Simulation summary

Compound & Symmetry & Case & Theory & Remark & Result & observed \\
\hline
the aqueous reaction HF + SiF3(SiH(SiH3)2) → SiF4 + SiH2(SiH3)2 & - & undissociated molecules at 1 mol/L in pure water, no explicit solvent & ωB97M-V/SMD//B3LYP-D4 & checked against only a few measurements; the continuum hydrates HF too weakly & free-energy change ΔG from reactants to products at 25 °C -123.1 kJ mol⁻¹; E$_{el}$(products) − E$_{el}$(reactants) -112.0 kJ mol⁻¹ & - \\
AlN(10$\bar{1}$0) passivated with one NH$_2$ group per top-layer Al and one H atom per top-layer N & - & reaction N-H* + Ti(OiPr)4 → N-Ti(OiPr)3* + iPrOH (first ligand exchange), cell area 0.93 nm² & r2SCAN+rVV10 & crowded by its periodic images & saddle-point distance R(H···O) of the bond formed in the reaction 1.15 Å; saddle-point distance R(Ti···N) of the bond formed in the reaction 2.15 Å; TS bond length of the scissile N-H bond 1.37 Å; TS bond length of the scissile Ti-O bond 2.50 Å; TS imaginary frequency (lower bound) 624 cm^-1 & - \\
clean (110) surface of RuAl & - & etch step CF4(g) → CF3 (on 2 Ru) + F (on 1 Al and 1 Ru) (CF4 breaking its C-F bond), 1.00 nm² supercell & transition-state theory on rev-vdW-DF2//r2SCAN+rVV10 & not checked against measurements; its electronic state is in doubt; r2SCAN+rVV10's magnetism here may be an artefact & log10 of the rate in s⁻¹ at which a free site reacts over the barrier with the gas at 1 Torr, 25 °C -17.2; log10 of the rate in s⁻¹ at which a free site reacts over the barrier with the gas at 1 Torr, 250 °C -8.1; log10 of the rate in s⁻¹ at which a free site reacts over the barrier with the gas at 1 Torr, 600 °C -3.0; log10 of the surface reaction rate constant in s⁻¹ at 25 °C, from the adsorbed state -9.1 & - \\
hydroxyl-covered anatase TiO$_2$(001) with a terminal OH density of 4.7 × 10¹⁴ cm⁻² & - & C atom (bonded to H, C and N; 1.2 Å above the adsorbate-free surface's top heavy atom) of intact adsorbed imidazole, coverage = 0.78/nm2 & HSE06 ΔSCF on r2SCAN+rVV10 geometries & the real surface's full reconstruction is left out & BE(C 1s) relative to E$_{vac}$ of the surface prior to adsorption (single-line experimental calibration) 291.24 eV & - \\
gaseous Mo(OSi(NH2)3)(N(CH3)2)3 & - & - & r2SCAN-D4//ωB97X-D3(BJ) & - & singlet–triplet splitting E(S) − E(T) 19.6 kJ mol⁻¹ & - \\
added W atom in a-Ta$_3$N$_5$ & - & charge q = +2, E$_F$ − E$_{VBM}$ = E$_g$/2, mean of the per-cell minimum-energy sites & DD-PBE0 on r2SCAN geometries & not checked against measurements; a learned potential made the glass; charge or spin leaves the guest in some cells; the glass settled further in some cells & E$_{sol}$ vs. isolated W atom -10.79 eV & - \\
zinc-blende ZnSe & F$\bar{4}$3m, #216 & iron incorporated on the zinc sublattice, spin-polarized, total moment 5 μB at charge state +1 and 4 μB at charge state 0 & HSE06 hybrid DFT & - & donor level (+/0) above E$_v$ 0.30 eV; donor level (+/0) below E$_c$ 2.12 eV & ZnSe (F-43m): defect level above the valence band 1.25 eV (for Fe, single donor (0/+)), defect level above the valence band 1.1 eV (for Fe, donor (0/+), substitutional on cation site) \\
gallium nitride & P6$_3$mc, #186 & primary knock-on nitrogen atom, wurtzite, PKA bonded to 4 Ga, 192-atom supercell at 0 K, launched away from a bonded neighbor about 3° off that bond axis, 68° from the direction to a bonded neighbor, 107° from the c axis, impact parameter 1.4 Å with the N atom 4.3 Å ahead, single trajectory at a PKA energy of 17.2 eV & r2SCAN molecular dynamics & - & recoil atom kinetic energy after 26.07 fs 3.53 eV; recoil atom kinetic energy after 39.26 fs 2.07 eV; recoil atom kinetic energy after 58.87 fs 0.78 eV; recoil atom kinetic energy after 86.38 fs 0.40 eV; recoil atom kinetic energy after 132.28 fs 0.48 eV; recoil atom kinetic energy after 196.45 fs 0.71 eV & - \\
Pca2₁ Hf$_{0.5}$Zr$_{0.5}$O$_2$ with La on 6.25% and W on 3.12% of the cation sites & - & zero pressure, one Zr$_{15}$Hf$_{14}$La$_2$WO$_{64}$ SQS & r2SCAN+rVV10 & not checked against measurements & lattice constant a 5.282 Å; b 5.083 Å; c lattice parameter 5.102 Å & - \\
amorphous phase of In-Ga-Zn-O with 3:2:1 cation stoichiometry & - & O atom (bonded to 2 In and 1 Ga; to 2 In and 2 Ga without the defect; 2.58 Å from the defect) at interstitial H (charge -1; as H on metal; nearest metals Ga at 1.7 Å, In at 2.1 Å, In at 2.1 Å, In at 2.9 Å and Ga at 3.2 Å) & r2SCAN meta-GGA & not checked against measurements; a learned potential made the glass; usually not the lowest form at this charge; without the cell's charged background, about 0.2 eV higher per unit of positive charge; with the core hole its sign may differ & initial-state contribution to the O 1s binding energy shift from the average over O atoms in the defect-free film -0.06 eV; ΔE$_B$(O 1s, initial state) with respect to the same site in the defect-free cell 0.14 eV & - \\
alpha-alumina & - & chromium incorporated on the aluminum sublattice, charge -1, spin 2, about C1 symmetry, nucleus: Al with 6 O at 1.81 to 1.99 Å, 3.2 Å from the atom with the most spin & r2SCAN on HSE06 geometries & - & aluminum-27 nuclear quadrupole coupling eQV_zz/h -3.27 MHz; local spin population from Voronoi analysis 0.003 electrons & - \\
amorphous phase of In-Ga-Zn-O with 2:1:2 cation stoichiometry & - & In atom (bonded to 4 O; 3.86 Å from the defect) at an O vacancy holding two H (charge 0; as two H on metals; the missing O was bonded to 3 In and 1 Zn; nearest metals In at 2.0 Å, Zn at 2.1 Å, In at 2.2 Å, In at 2.3 Å and Zn at 3.6 Å) & r2SCAN meta-GGA & such values missed their lab check, which had only other elements; a learned potential made the glass & ¹¹⁵In quadrupolar coupling constant C_Q -224 MHz; EFG asymmetry parameter η 0.87 & - \\